Relaxed structures from a DFT study of C on As's site next to Ga on As's site in GaAs (F-43m)

They can include metastable forms, forms that only their symmetry keeps from distorting, and reference structures, such as a clean host or a free molecule. Many lattices were held, and may come from another functional. Learned potentials proposed many of the starting structures, and made any amorphous part.

A supercell with the defect (30 As, 1 C and 33 Ga atoms, charge +1), relaxed in r2SCAN:
64
Lattice="0 0 -11.3358 11.3362 0 0 0 -11.3362 0" pbc="T T T"
Ga 2.861 -8.519 -11.319
Ga 8.531 -8.531 -11.322
Ga 5.685 -5.688 -11.333
Ga 8.518 -2.863 -11.319
As 1.388 -9.966 -9.996
As 1.457 -4.195 -10.022
As 4.196 -1.456 -10.021
As 9.966 -1.388 -9.996
As 7.079 -9.92 -9.909
As 4.27 -7.104 -9.904
As 9.921 -7.079 -9.91
As 7.103 -4.271 -9.904
Ga 2.791 -11.326 -8.54
Ga 0.003 -8.521 -8.535
Ga 5.665 -8.508 -8.485
Ga 8.508 -5.667 -8.486
Ga 2.846 -5.645 -8.548
Ga 5.645 -2.847 -8.548
Ga 11.325 -2.791 -8.539
Ga 8.519 -0.004 -8.534
As 4.234 -9.922 -7.091
As 9.908 -9.908 -7.094
As 1.412 -7.063 -7.096
As 7.076 -7.076 -7.076
As 4.233 -4.233 -7.099
As 9.922 -4.235 -7.09
As 1.402 -1.402 -7.096
As 7.063 -1.412 -7.095
Ga 5.63 -11.322 -5.664
Ga 11.31 -11.311 -5.667
Ga 2.791 -8.515 -5.654
Ga 8.489 -8.488 -5.672
Ga 5.646 -5.647 -5.689
Ga 11.324 -5.63 -5.663
Ga 2.821 -2.822 -5.681
Ga 8.514 -2.792 -5.653
As 7.059 -9.909 -4.251
As 9.91 -7.057 -4.251
As 1.415 -9.956 -4.201
As 4.257 -7.056 -4.221
As 7.054 -4.257 -4.219
As 1.354 -4.133 -4.217
As 4.131 -1.351 -4.219
As 9.956 -1.417 -4.2
Ga 8.506 -11.307 -2.869
Ga 11.305 -8.508 -2.869
Ga 2.677 -5.675 -2.946
Ga 5.672 -2.672 -2.947
Ga 5.639 -8.521 -2.8
Ga 8.521 -5.638 -2.799
Ga 0.176 -2.574 -2.614
Ga 2.573 -0.175 -2.614
C 1.346 -1.346 -1.459
As 4.176 -9.973 -1.438
As 9.959 -9.96 -1.39
As 1.419 -7.078 -1.381
As 7.115 -7.115 -1.399
As 9.973 -4.177 -1.438
As 7.078 -1.418 -1.379
Ga 4.239 -4.243 -1.27
Ga 2.48 -2.478 -0.272
Ga 0.179 -0.181 -0.237
Ga 5.638 -11.303 -0.003
Ga 11.304 -5.639 -0.004

A supercell with the defect (30 As, 1 C and 33 Ga atoms, charge +1), relaxed in HSE06:
64
Lattice="0 0 -11.3358 11.3362 0 0 0 -11.3362 0" pbc="T T T"
Ga 5.629 -11.304 -11.334
Ga 2.871 -8.527 -11.309
Ga 8.531 -8.532 -11.318
Ga 5.72 -5.721 -11.304
Ga 11.305 -5.63 -11.334
Ga 8.528 -2.87 -11.31
As 1.384 -9.964 -9.997
As 1.466 -4.189 -10.03
As 4.19 -1.465 -10.029
As 9.965 -1.384 -9.997
As 7.077 -9.925 -9.914
As 4.273 -7.112 -9.893
As 9.925 -7.077 -9.915
As 7.112 -4.272 -9.895
Ga 2.789 -11.334 -8.544
Ga 0.004 -8.519 -8.532
Ga 5.674 -8.517 -8.479
Ga 8.516 -5.674 -8.48
Ga 2.844 -5.648 -8.547
Ga 5.648 -2.845 -8.547
Ga 11.333 -2.79 -8.544
Ga 8.519 -0.005 -8.532
As 4.232 -9.931 -7.099
As 9.908 -9.908 -7.098
As 1.412 -7.063 -7.097
As 7.083 -7.083 -7.072
As 4.234 -4.234 -7.106
As 9.932 -4.233 -7.099
As 1.4 -1.401 -7.094
As 7.062 -1.414 -7.096
Ga 5.628 -11.324 -5.665
Ga 11.309 -11.31 -5.665
Ga 2.798 -8.52 -5.66
Ga 8.496 -8.496 -5.665
Ga 5.647 -5.649 -5.701
Ga 11.325 -5.629 -5.665
Ga 2.826 -2.826 -5.689
Ga 8.519 -2.8 -5.661
As 7.056 -9.913 -4.254
As 9.913 -7.056 -4.253
As 1.414 -9.951 -4.207
As 4.269 -7.064 -4.229
As 7.063 -4.272 -4.229
As 1.346 -4.114 -4.219
As 9.95 -1.415 -4.206
As 4.112 -1.345 -4.219
Ga 2.611 -5.75 -3.02
Ga 5.753 -2.607 -3.024
Ga 8.506 -11.307 -2.865
Ga 11.307 -8.506 -2.864
Ga 5.641 -8.532 -2.796
Ga 8.533 -5.642 -2.795
Ga 0.164 -2.553 -2.608
Ga 2.552 -0.164 -2.607
C 1.32 -1.32 -1.463
As 4.173 -9.976 -1.44
As 9.953 -9.953 -1.395
As 1.422 -7.079 -1.368
As 7.119 -7.12 -1.405
As 9.977 -4.173 -1.441
As 7.079 -1.421 -1.367
Ga 4.204 -4.207 -1.117
Ga 2.449 -2.447 -0.288
Ga 0.167 -0.167 -0.237

A supercell with the defect (30 As, 1 C and 33 Ga atoms, charge +1), relaxed in PBEsol:
64
Lattice="0 0 -11.3358 11.3362 0 0 0 -11.3362 0" pbc="T T T"
Ga 2.86 -8.518 -11.32
Ga 8.533 -8.529 -11.326
Ga 8.517 -2.863 -11.32
As 1.383 -9.969 -9.999
As 1.462 -4.189 -10.026
As 4.192 -1.457 -10.022
As 9.969 -1.385 -10
As 7.08 -9.915 -9.911
As 4.269 -7.099 -9.909
As 9.918 -7.076 -9.91
As 7.096 -4.272 -9.91
Ga 5.642 -2.845 -8.55
Ga 2.787 -11.328 -8.539
Ga 0.001 -8.519 -8.537
Ga 5.663 -8.504 -8.489
Ga 8.502 -5.664 -8.488
Ga 2.844 -5.642 -8.55
Ga 11.328 -2.789 -8.539
Ga 8.519 -0.002 -8.537
As 4.235 -9.922 -7.096
As 9.91 -9.909 -7.093
As 1.411 -7.063 -7.096
As 7.076 -7.078 -7.077
As 4.233 -4.233 -7.098
As 9.922 -4.236 -7.095
As 1.405 -1.405 -7.089
As 7.064 -1.412 -7.097
Ga 5.625 -11.326 -5.664
Ga 11.311 -11.313 -5.662
Ga 2.794 -8.513 -5.655
Ga 8.488 -8.491 -5.67
Ga 5.647 -5.649 -5.686
Ga 11.326 -5.626 -5.662
Ga 2.825 -2.826 -5.672
Ga 8.512 -2.794 -5.654
As 7.057 -9.914 -4.251
As 9.912 -7.057 -4.252
As 1.425 -9.961 -4.197
As 4.256 -7.058 -4.22
As 7.055 -4.256 -4.219
As 1.351 -4.132 -4.211
As 9.961 -1.427 -4.195
As 4.129 -1.349 -4.213
Ga 8.508 -11.31 -2.87
Ga 11.307 -8.51 -2.871
Ga 2.693 -5.659 -2.928
Ga 5.657 -2.688 -2.929
Ga 5.636 -8.523 -2.8
Ga 8.522 -5.636 -2.8
Ga 0.188 -2.571 -2.606
Ga 2.571 -0.185 -2.607
C 1.346 -1.345 -1.458
As 4.173 -9.977 -1.44
As 9.963 -9.963 -1.385
As 1.417 -7.08 -1.381
As 7.112 -7.112 -1.401
As 9.978 -4.172 -1.441
As 7.08 -1.417 -1.378
Ga 4.226 -4.23 -1.277
Ga 2.488 -2.481 -0.287
Ga 0.188 -0.189 -0.242
Ga 5.638 -11.302 -0.001
Ga 5.673 -5.678 -0.011
Ga 11.305 -5.637 -0.003

A supercell with the defect (30 As, 1 C and 33 Ga atoms, charge +1), relaxed in RPBE:
64
Lattice="0 0 -11.3358 11.3362 0 0 0 -11.3362 0" pbc="T T T"
Ga 2.865 -8.519 -11.318
Ga 8.534 -8.534 -11.319
Ga 8.517 -2.868 -11.317
As 1.381 -9.967 -10
As 1.47 -4.187 -10.032
As 4.19 -1.467 -10.027
As 9.967 -1.382 -10.001
As 7.078 -9.919 -9.907
As 4.275 -7.1 -9.906
As 9.922 -7.076 -9.909
As 7.097 -4.277 -9.909
Ga 2.845 -5.641 -8.553
Ga 5.642 -2.846 -8.552
Ga 2.79 -11.331 -8.546
Ga 0.007 -8.519 -8.534
Ga 5.667 -8.505 -8.481
Ga 8.506 -5.667 -8.484
Ga 11.331 -2.791 -8.546
Ga 8.519 -0.008 -8.534
As 4.231 -9.923 -7.096
As 9.909 -9.91 -7.094
As 1.416 -7.061 -7.097
As 7.081 -7.078 -7.07
As 4.233 -4.234 -7.098
As 9.924 -4.232 -7.097
As 1.403 -1.404 -7.094
As 7.062 -1.416 -7.097
Ga 5.626 -11.328 -5.666
Ga 11.31 -11.312 -5.663
Ga 2.797 -8.508 -5.651
Ga 8.493 -8.494 -5.665
Ga 5.648 -5.647 -5.686
Ga 11.329 -5.627 -5.665
Ga 2.823 -2.825 -5.677
Ga 8.507 -2.8 -5.651
As 7.056 -9.914 -4.251
As 9.913 -7.055 -4.252
As 1.426 -9.956 -4.199
As 4.258 -7.053 -4.216
As 7.05 -4.257 -4.211
As 1.345 -4.125 -4.214
As 9.957 -1.429 -4.198
As 4.123 -1.343 -4.216
Ga 8.503 -11.314 -2.868
Ga 11.309 -8.505 -2.868
Ga 2.69 -5.654 -2.931
Ga 5.65 -2.684 -2.93
Ga 5.638 -8.523 -2.798
Ga 8.522 -5.637 -2.797
Ga 0.181 -2.57 -2.61
Ga 2.569 -0.178 -2.611
C 1.342 -1.34 -1.463
As 4.173 -9.978 -1.444
As 9.961 -9.962 -1.387
As 1.423 -7.078 -1.379
As 7.117 -7.117 -1.399
As 9.978 -4.173 -1.444
As 7.077 -1.422 -1.374
Ga 4.222 -4.227 -1.268
Ga 2.486 -2.479 -0.293
Ga 0.183 -0.184 -0.24
Ga 5.636 -11.303 -0.001
Ga 5.677 -5.684 -0.014
Ga 11.306 -5.636 -0.003
